{"compound": "clean ruthenium (0001) surface", "system": "reaction [C2H5O]* + RuCp2 → C5H5* + [C2H5O]Ru(C5H5) (RuCp2 = bis(cyclopentadienyl)ruthenium) at a full inhibitor layer of ethanol (bound by EtOH → C2H5O* + ½ H2; 5.7 per nm²), A = 1.57 nm² per cell", "method": "optB88-vdW//r2SCAN+rVV10", "remark": "not checked against measurements; a lower path may exist; from a constrained structure, not a true saddle", "transition-state energy (relative to the separated reactants) [eV]": 2.95}
{"compound": "a-SiO₂ with an OH site density of 4.1 sites/nm²", "system": "reaction O-H* + MoO2Cl2 → O-MoO2Cl* + HCl at a full inhibitor layer of trimethoxy(propyl)silane (bound by Si(nPr)(OMe)3 + H* → SiC5H13O2* + CH4O; 2.8 per nm²), A = 1.45 nm² per cell", "method": "rev-vdW-DF2//r2SCAN+rVV10", "remark": "not checked against measurements; one patch of a glass that a learned potential made; the slab has a lower form", "transition-state energy (relative to the separated reactants) [eV]": 1.21, "activation barrier (from the adsorbed state) [eV]": 1.54, "reaction energy (from the separated reactants to the adsorbed products) [eV]": 1.19, "reaction energy (from the separated reactants to the separated products) [eV]": 0.79}
{"compound": "TiN(100) (clean surface)", "system": "reaction MoCl5 → MoCl4* + Cl* at a full inhibitor layer of pyrrole (bound by pyrrole → C4H4N* + ½ H2; 3.9 per nm²), less one molecule per cell,, A = 1.78 nm² per cell", "method": "rev-vdW-DF2//r2SCAN+rVV10", "remark": "not checked against measurements; from a constrained structure, not a true saddle; the inhibitors move aside, over an unknown barrier", "transition-state energy (relative to the separated reactants) [eV]": -2.33, "shift of the transition-state energy by the inhibitor (inhibited less uninhibited surface, each at its best site) [eV]": 2.50}
{"compound": "amorphous Si₃N₄ with surface densities of 4.3 NH₂ and 4.3 NH per nm²", "system": "reaction N-H* + RuO4 → N-RuO3(OH)*, A = 1.16 nm² per cell", "method": "HSE06-D3(BJ)//r2SCAN+rVV10", "remark": "r2SCAN+rVV10 missed its lab check on barriers; a lower path may exist; a spin crossing wasn't calculated; its edge-sharing tetrahedra may be unusually reactive; one patch of a glass that a learned potential made; the slab has a lower form", "transition-state energy (relative to the separated reactants) [eV]": 0.57}
{"compound": "a-Al₂O₃ with an OH site density of 7.2 sites/nm²", "system": "reaction O-H* + Hf(OtBu)4 → O-Hf(OtBu)3* + tBuOH (Hf(OtBu)4 = tetrakis(tert-butoxo)hafnium), A = 2.22 nm² per cell", "method": "r2SCAN+rVV10", "remark": "this method missed its lab check on barriers; an approximate top, which may be no true saddle; one patch of a glass that a learned potential made; other bonds change too; the slab has a lower form", "transition-state energy (relative to the separated reactants) [eV]": -2.03}
{"compound": "clean molybdenum (110) surface", "system": "reaction [C4H9S]* + SiH3(NiPr2) → NiPr2* + [C4H9S]SiH3 (SiH3(NiPr2) = (diisopropylamino)silane) at a full inhibitor layer of butanethiol (bound by BuSH → C4H9S* + ½ H2; 5.9 per nm²), less one molecule per cell,, A = 1.54 nm² per cell", "method": "r2SCAN+rVV10", "remark": "not checked against measurements; from a constrained structure, not a true saddle", "transition-state energy (relative to the separated reactants) [eV]": 3.51, "activation barrier (from the adsorbed state) [eV]": 3.91}
{"compound": "otherwise H-covered 4H-SiC(000-1) with bilayer steps", "system": "reaction N2(g) → N2* (addition to dangling bonds; one N atom bonds to each site) at two neighbouring atoms of a step's edge (bare Si and bare Si), 2.62 nm² cell", "method": "ωB97M-V//r2SCAN+rVV10", "remark": "r2SCAN+rVV10 missed its lab check on barriers; a spin crossing wasn't calculated; a structure isn't fully relaxed; its electronic state is in doubt", "transition-state energy (relative to the separated reactants) [eV]": 0.24}
{"compound": "amorphous hydrogenated silicon carbonitride (a-SiCN:H) containing 39 at.% hydrogen (Si₃₆N₂₂C₂₈H₅₄ model)", "system": "reaction Si-C + HF → Si-F + H-C of one molecule with one Si-C bond, lowest value found among bonds of this type", "method": "rev-vdW-DF2 on r2SCAN+rVV10 geometries", "remark": "barely checked against measurements; the glass is a bond-switching model; probably about 0.2 eV too low, to judge by coupled cluster on molecules", "transition-state energy (relative to the free gas and the empty glass) [eV]": 0.23}
{"compound": "Cu2O(100) with 5.6 bridging OH per nm² (a model of copper's native oxide)", "system": "reaction HfCl4 → HfCl3* + Cl* at a full inhibitor layer of aniline (bound by aniline + OH* → C6H6N* + H2O; 4.2 per nm²), less one molecule per cell,, 1.43 nm² cell", "method": "optB88-vdW//r2SCAN+rVV10", "remark": "not checked against measurements; a lower path may exist; the top may be a constrained point on the way into the layer", "transition-state energy (relative to the separated reactants) [eV]": -0.63, "shift of the transition-state energy by the inhibitor (inhibited less uninhibited surface, each at its best site) [eV]": 0.35}
{"compound": "amorphous HfO2 with 6.7 OH per nm²", "system": "reaction O-H* + HfCp(NMe2)3 → O-Hf(C5H5)(NMe2)2* + HNMe2 (HfCp(NMe2)3 = (cyclopentadienyl)tris(dimethylamido)hafnium) at a full inhibitor layer of trimethoxy(propyl)silane (bound by Si(nPr)(OMe)3 + H* → SiC5H13O2* + CH4O; 2.5 per nm²), 1.19 nm² cell", "method": "ωB97M-V//r2SCAN+rVV10", "remark": "not checked against measurements; from a constrained structure, not a true saddle; one patch of a glass that a learned potential made", "transition-state energy (relative to the separated reactants) [eV]": 3.22, "activation barrier (from the adsorbed state) [eV]": 4.04, "shift of the transition-state energy by the inhibitor (inhibited less uninhibited surface, each at its best site) [eV]": 5.03}
{"compound": "hydroxylated monoclinic ZrO₂ (1̄11) surface with a bridging OH density of 4.5 nm⁻²", "system": "reaction MoCl5 → MoCl4* + Cl*, A = 1.33 nm² per cell", "method": "ωB97M-V//r2SCAN+rVV10", "remark": "r2SCAN+rVV10 missed its lab check on barriers; an unconfirmed saddle; other bonds change too; the saddle may be that of another motion", "transition-state energy (relative to the separated reactants) [eV]": -3.31}
{"compound": "amorphous InGaZnO4 with 6.9 OH per nm²", "system": "reaction O-H* + Si(OEt)4 → O-Si(OEt)3* + EtOH (first ligand exchange), 1.16 nm² cell", "method": "rev-vdW-DF2//r2SCAN+rVV10", "remark": "r2SCAN+rVV10 missed its lab check on barriers; one patch of a glass that a learned potential made", "transition-state energy (relative to the separated reactants) [eV]": -0.43, "reverse barrier (from the adsorbed products) [eV]": 1.19, "overall barrier (largest rise from any state to a later one, desorption included) [eV]": 0.70}
{"compound": "bare Cu(111)", "system": "reaction Hf(NMe2)4 → Hf(NMe2)3* + NMe2* (Hf(NMe2)4 = tetrakis(dimethylamido)hafnium) at a full inhibitor layer of 1,3-dimethylimidazol-2-ylidene (bound by IMe → C5H7N2* + ½ H2; 3.4 per nm²), less one molecule per cell,, 1.48 nm² cell", "method": "r2SCAN+rVV10", "remark": "not checked against measurements; the inhibitors move aside, over an unknown barrier", "transition-state energy (relative to the separated reactants) [eV]": 1.55, "activation barrier (from the adsorbed state) [eV]": 2.63, "reaction energy (from the separated reactants to the adsorbed products) [eV]": 1.29}
{"compound": "a-TiO₂ with an OH site density of 4.1 sites/nm²", "system": "reaction O-H* + MoCl5 → O-MoCl4* + HCl at a full inhibitor layer of bis(dimethylamino)dimethylsilane (bound by SiMe2(NMe2)2 + H* → SiC4H12N* + C2H7N; 2.0 per nm²), A = 1.46 nm² per cell", "method": "optB88-vdW//r2SCAN+rVV10", "remark": "not checked against measurements; one patch of a glass that a learned potential made", "transition-state energy (relative to the separated reactants) [eV]": -0.33, "shift of the transition-state energy by the inhibitor (inhibited less uninhibited surface, each at its best site) [eV]": 0.57, "reaction energy (from the separated reactants to the adsorbed products) [eV]": -0.96, "reaction energy (from the separated reactants to the separated products) [eV]": -0.59}
{"compound": "clean tungsten (110) surface", "system": "reaction Ru(tmm)(CO)3 → Ru(tmm)(CO)3* (between the inhibitors; Ru(tmm)(CO)3 = tricarbonyl(trimethylenemethane)ruthenium) at a full inhibitor layer of (dimethylamino)trimethylsilane (bound by SiMe3(NMe2) → SiC5H14N* + ½ H2; 2.0 per nm²), A = 1.48 nm² per cell", "method": "r2SCAN+rVV10", "remark": "not checked against measurements; the top may be a constrained point on the way into the layer", "transition-state energy (relative to the separated reactants) [eV]": 0.99, "activation barrier (from the adsorbed state) [eV]": 1.38}
{"compound": "amorphous Si2N2O", "system": "reaction Si-N + H2O → Si-OH + H-N of one molecule with one Si-N bond, at one 1.88 Å bond picked for a low transition state, with the attacked Si bonded to 4 N, and the leaving N to 3 Si at angles of 89° and 156° to the bond", "method": "r2SCAN+rVV10", "remark": "barely checked against measurements; a learned potential made the glass; other bonds change too; probably about 0.2 eV too low, to judge by coupled cluster on molecules", "transition-state energy (relative to the free gas and the empty glass) [eV]": 0.03, "activation barrier (from the molecule's lowest state beside the bond) [eV]": 0.11}
{"compound": "non-crystalline Al₃O₃N", "system": "reaction Al-O + H2O → Al-OH + H-O of one molecule with one Al-O bond, one site selected as typical, initial bond length 1.72 Å, attacked Al linked to 3 O and 1 N, leaving-group O to 3 Al at 109° and 144° to the bond being broken", "method": "r2SCAN on r2SCAN+rVV10 geometries", "remark": "barely checked against measurements; a learned potential made the glass; other bonds change too; probably about 0.2 eV too low, to judge by coupled cluster on molecules; the search is unsure in glasses with a metal; the attacked bond doesn't fully break; includes a lasting rearrangement of the glass", "transition-state energy (relative to the free gas and the empty glass) [eV]": 1.67}
{"compound": "disordered RuO₂/Ru(0001) with 3.8 OH nm⁻², a stand-in for ruthenium's native oxide", "system": "reaction O-H* + Ru(EtCp)2 → O-Ru(EtCp)* + EtCpH (Ru(EtCp)2 = bis(ethylcyclopentadienyl)ruthenium) at a full inhibitor layer of (dimethylamino)trimethylsilane (bound by SiMe3(NMe2) + H* → SiC3H9* + C2H7N; 2.5 per nm²), A = 1.57 nm² per cell", "method": "optB88-vdW//r2SCAN+rVV10", "remark": "not checked against measurements; a lower path may exist; a surface atom is drawn up, over an unknown barrier; an unconfirmed saddle; its electronic state is in doubt; one patch of a glass that a learned potential made", "transition-state energy (relative to the separated reactants) [eV]": 2.29, "activation barrier (from the adsorbed state) [eV]": 3.23, "shift of the transition-state energy by the inhibitor (inhibited less uninhibited surface, each at its best site) [eV]": 2.20}
{"compound": "non-crystalline Al₂SiO₅", "system": "reaction Si-O + H2O → Si-OH + H-O of one molecule with one Si-O bond, attack on Si with 4 O ligands, at one bond of length 1.57 Å selected for a low TS, leaving O attached to 1 Si and 1 Al at 147° relative to the bond", "method": "PBE0-D3(BJ) on r2SCAN+rVV10 geometries", "remark": "barely checked against measurements; a learned potential made the glass; other bonds change too; probably about 0.2 eV too low, to judge by coupled cluster on molecules; the search is unsure in glasses with a metal; the attacked bond doesn't fully break", "transition-state energy (relative to the free gas and the empty glass) [eV]": -0.19}
{"compound": "bare Co(0001)", "system": "reaction Hf(NMe2)4 → Hf(NMe2)3* + NMe2* (Hf(NMe2)4 = tetrakis(dimethylamido)hafnium) at a full inhibitor layer of (dimethylamino)trimethylsilane (bound by SiMe3(NMe2) → SiC5H14N* + ½ H2; 2.0 per nm²), 1.47 nm² cell", "method": "rev-vdW-DF2//r2SCAN+rVV10", "remark": "not checked against measurements; a structure isn't fully relaxed; from a constrained structure, not a true saddle; the inhibitors move aside, over an unknown barrier", "transition-state energy (relative to the separated reactants) [eV]": 1.56, "activation barrier (from the adsorbed state) [eV]": 2.28}